When the reaction O-SiH3* + NH3 → O-SiH2(NH2)* + H2 (co-reactant's ligand exchange; following O-H* + SiH3(NiPr2) → O-SiH3* + HNiPr2; the grafted Si is bonded to one O of the surface) on α-cristobalite SiO2(101) with 4.9 Q3 silanols (single Si-OH) per nm² (1.63 nm² simulation cell) is calculated with transition-state theory on r2SCAN+rVV10 (remark: this method missed its lab check on barriers; a higher saddle may lie on the way), the log₁₀ of the rate of crossing the barrier from the gas, per free site, in s⁻¹, at p = 1 Torr and T = 100 °C is -5.8, the log₁₀ of the rate of crossing the barrier from the gas, per free site, in s⁻¹, at p = 1 Torr and T = 200 °C is -4.6, the log₁₀ of the rate of crossing the barrier from the gas, per free site, in s⁻¹, at p = 1 Torr and T = 300 °C is -3.7, the log₁₀ of the rate of crossing the barrier from the gas, per free site, in s⁻¹, at p = 1 Torr and T = 400 °C is -3.2, the base-10 logarithm of the rate constant (s⁻¹) at 100 °C, with the adsorbed state as the initial state is -4.7 and the base-10 logarithm of the rate constant (s⁻¹) at 200 °C, with the adsorbed state as the initial state is -1.6.
We ran transition-state theory on HSE06-D3(BJ)//r2SCAN+rVV10 with a ωB97M-V cluster correction on the etch step (*Si)2(*SiH)Si(NH2) + HF(g) → (*Si)2SiF(NH2) + *SiH2 (HF breaking the Si-Si dimer bond) on Si(100)-(2×1), with one NH2 and one H on each dimer, and every NH2 on the same side of the row (1.18 nm² cell) (remark: r2SCAN+rVV10 missed its lab check on barriers; a higher saddle may lie on the way) and found that its base-10 logarithm of the reaction rate in s⁻¹ per unoccupied site, starting from the gaseous reactant at 1 Torr and 250 °C is -7.3, its base-10 logarithm of the reaction rate in s⁻¹ per unoccupied site, starting from the gaseous reactant at 1 Torr and 600 °C is -2.9, its log10 of the forward rate constant (s⁻¹) at 25 °C, starting from the adsorbed reactant is -15.8, its log10 of the forward rate constant (s⁻¹) at 250 °C, starting from the adsorbed reactant is -3.1 and its log10 of the forward rate constant (s⁻¹) at 600 °C, starting from the adsorbed reactant is 3.7.
When the reaction S-H* + MoO2Cl2 → S-MoO2Cl* + HCl (first ligand exchange) on Ge(100)-(2×1), with one SH and one H on each dimer, and every SH on the same side of the row (1.28 nm² cell) is calculated with transition-state theory on HSE06-D3(BJ)//r2SCAN+rVV10 (remark: r2SCAN+rVV10 missed its lab check on barriers), the log₁₀ of the rate of crossing the barrier from the gas, per free site, in s⁻¹, at p = 1 Torr and T = 100 °C is 1.2, the log₁₀ of the rate of crossing the barrier from the gas, per free site, in s⁻¹, at p = 1 Torr and T = 200 °C is 0.9, the log₁₀ of the rate of crossing the barrier from the gas, per free site, in s⁻¹, at p = 1 Torr and T = 300 °C is 0.7, the log₁₀ of the rate of crossing the barrier from the gas, per free site, in s⁻¹, at p = 1 Torr and T = 400 °C is 0.6, the base-10 logarithm of the rate constant (s⁻¹) at 100 °C, with the adsorbed state as the initial state is 3.7 and the base-10 logarithm of the rate constant (s⁻¹) at 200 °C, with the adsorbed state as the initial state is 5.5.
When the etch step (*Ge)(*Si)SiF2 + HF(g) → (*Ge)SiF3 + *SiH (HF breaking the Si-Si back bond; once the site has reacted with 1 HF) on H/Si0.5Ge0.5(100)-(2×1) at a coverage of one H on each dimer atom (at the Si that starts bonded to F at 1.60, F at 1.61, Si at 2.35 and Ge at 2.39 Å, whose 2.35 Å bond breaks, 1.22 nm² cell) is calculated with transition-state theory on rev-vdW-DF2//r2SCAN+rVV10 (remark: r2SCAN+rVV10 missed its lab check on barriers; one random arrangement of the alloy), the base-10 logarithm of the reaction rate in s⁻¹ per unoccupied site, starting from the gaseous reactant at 1 Torr and 25 °C is -15.7, the base-10 logarithm of the reaction rate in s⁻¹ per unoccupied site, starting from the gaseous reactant at 1 Torr and 250 °C is -7.7, the base-10 logarithm of the reaction rate in s⁻¹ per unoccupied site, starting from the gaseous reactant at 1 Torr and 600 °C is -3.3, the log10 of the forward rate constant (s⁻¹) at 25 °C, starting from the adsorbed reactant is -10.0 and the log10 of the forward rate constant (s⁻¹) at 250 °C, starting from the adsorbed reactant is -0.5.